Within ωB97X-D3(BJ), gaseous HfCp2H2 (name: bis(cyclopentadienyl)dihydridohafnium) is found to have a ∠H–Hf–H of 104 degrees.